DFT results

orthorhombic Ba1 Cu1 In1 S3 [Cmcm, orthorhombic] / r²SCAN / energy of formation -1.21 eV per atom
orthorhombic O2 Rb2 S1 Sn1 [Cmcm, orthorhombic], (110) slab, atoms: as cut, against: Si / band alignment (HSE06, as a correction to r2SCAN+rVV10) / barrier for electrons from silicon by HSE06 4.28 eV / barrier for holes from silicon by HSE06 -1.94 eV / limiting barrier from silicon by HSE06 -1.94 eV
B2 ScCu [Pm-3m], (211) surface / r²SCAN / surface energy 1.52 J/m²
rhombohedral Au1 Ca2 Pd3 [R-3m, rhombohedral] / r²SCAN / bulk modulus 103 GPa
cubic Fe1 Pd7 [Fm-3m, cubic] / r²SCAN / density 11.33 g/cm³ / energy above competing phases 38 meV/atom / cohesive energy 4.24 eV/atom / states at Fermi level 1.03 per eV per atom
HgCd2Se3 [Cc] / HSE / calculated least direct gap 0.93 eV / calculated band gap with spin-orbit coupling 0.81 eV
cubic Bi1 Gd1 Ni1 [F-43m, cubic] / GGA-PBEsol / volume 22.1 Å³ per atom
CsYW2O8 [C2/c] / r²SCAN / volume 13.8 Å³ per atom
Y2TeSe2 [Pnma] / DD-r2SCANH with spin-orbit coupling / excess of the least direct gap over the band gap by DD-r2SCANH 0.00 eV
trigonal Hg1 Sb4 Te7 [P-3m1, trigonal] / HSE / calculated band gap 0.23 eV
rhombohedral B24 Hg1 Ti11 [R-3m, rhombohedral], (01-12) slab / r²SCAN / surface energy 2.88 J/m²
rhombohedral ordered Hf0.75Ti0.25C [R-3m, rhombohedral], (01-18) slab / r²SCAN (remark: on (01−18), C next to Hf, H to C) / energy of CH4's fragments side by side in r2SCAN 0.62 eV
tetragonal As2 Cu1 Y1 [P4/nmm, tetragonal] / r²SCAN / energy of formation -0.94 eV per atom
orthorhombic La6 Mg1 Si2 [Immm, orthorhombic] / r²SCAN / density 5.25 g/cm³ / energy above competing phases 27 meV/atom / cohesive energy 4.25 eV/atom / states at Fermi level 0.81 per eV per atom
tetragonal F6 Na2 Sn1 [P4_2/mnm, tetragonal] / HSE / energy of formation -2.81 eV per atom
CeMoO4 [C2/c] / r2SCAN+U / largest atomic moment 0.99 μB / magnetisation 0.31 T / lead of parallel spins over the best other order 8 meV per magnetic atom
TiV [P21/m] / r²SCAN / shear modulus 40 GPa / Young's modulus 107 GPa
orthorhombic Ga3 Ni4 Y2 [Cmce, orthorhombic], (041) slab, without spin polarization / r²SCAN / surface energy 1.48 J/m²
hcp Sc [P6_3/mmc, hexagonal], (10-11) slab / r²SCAN / surface energy 1.30 J/m²
tetragonal ordered Mg0.5Hg0.25Cd0.25Se [I-42m, tetragonal] / r²SCAN / shear modulus 16 GPa / Young's modulus 43 GPa
orthorhombic Al2 Mo3 O12 [Pbcn, orthorhombic], Zn-for-Al substitution / r2SCAN, against HSE06's band edges / defect's acceptor level, above the valence-band top 1.15 eV / defect's deepest level, from the nearer band edge 1.15 eV
Co2InGe [Fm-3m], (110) surface / r²SCAN / work function 4.46 eV
orthorhombic Al2 Ca5 Sb6 [Pbam, orthorhombic], (041) slab / the study of adsorption in HSE06 (starting from r2SCAN+rVV10's structures) / adsorption energy of H by HSE06 -0.51 eV
Mn2Sb3O6Br [P2/c] / r2SCAN+U+rVV10 / density 5.30 g/cm³ / energy above competing phases -9 meV/atom
Ga2SiS [I-42d], element: Si / r2SCAN, with a core hole / mean Si 2p3/2 binding energy with a core hole 97.77 eV / range of the Si 2p3/2 binding energies over the sites 0.00 eV
monoclinic Co1 O5 Ru1 Sr1 [P2_1/c, monoclinic] / r²SCAN / shear modulus 59 GPa / Young's modulus 152 GPa
Li4CoSbO6 [C2] / r2SCAN+U / shear modulus 76 GPa / Young's modulus 187 GPa
monoclinic Cd1 Cu1 Ga1 S3 [Cm, monoclinic] / r²SCAN / volume 20.7 Å³ per atom
La5Ge3N [I4/mcm] / r2SCAN+rVV10 / density 6.29 g/cm³ / energy above competing phases 29 meV/atom / cohesive energy 5.32 eV/atom / states at Fermi level 0.11 per eV per atom
triclinic Ca2 Ga2 S3 Se2 [P1, triclinic] / HSE / calculated band gap 2.73 eV
rhombohedral Ge1 In1 Se1 [R-3m, rhombohedral], neutral Se vacancy / r2SCAN+rVV10 / change of the net moment by a vacancy 0.00 μB
L12 NdPt3 / r²SCAN / shear modulus 63 GPa / Young's modulus 169 GPa